Simulation summary

PW6B95-D3(BJ)//ωB97X-D3(BJ) gives the gas-phase addition pathway from CrO₂Cl₂ + NH₃ to Cr(NH₂O)(OH)Cl₂ (remark: not checked against measurements; spin-contaminated; part of the path wasn't followed, so the barrier may be higher; one step's saddle wasn't found in DFT) a transition-state enthalpy at 298 K (relative to the separated reactants, singlet path, step 1 of 2) of 79.6 kJ/mol.
ωB97M-V//ωB97X-D3(BJ) predicts that the gas-phase formation of Al(CH₃)Cl₂ and Ti(CH₃)Cl₃ from Al(CH₃)₂Cl and TiCl₄ via ligand exchange (remark: not checked against measurements; the saddle lies below the separated products; part of the path wasn't followed, so the barrier may be higher) has a transition-state enthalpy at 298 K (relative to the separated reactants, singlet path) of -8.3 kJ/mol.
r2SCAN-D4//ωB97X-D3(BJ) gives the protonolysis reaction Pt(CH₂CHCH₂)₂(g) + HI(g) → Pt(CH₂CHCH₂)I(g) + CH₃CHCH₂(g) (remark: the same calculation in ωB97M-V missed its lab check on activation energies) a transition-state enthalpy at 298 K (relative to the separated reactants, singlet path, step 1 of 2) of 11.3 kJ/mol.
CCSD(T)//ωB97X-D3(BJ) predicts that the gas-phase formation of SnH₃Cl and AlH₂Cl from SnH₂Cl₂ and AlH₃ via ligand exchange (remark: not checked against measurements; part of the path wasn't followed, so the barrier may be higher; its basis overbinds saddles with such heavy atoms, so the barrier is probably too low) has a transition-state enthalpy at 298 K (relative to the separated reactants, singlet path) of -50.6 kJ/mol.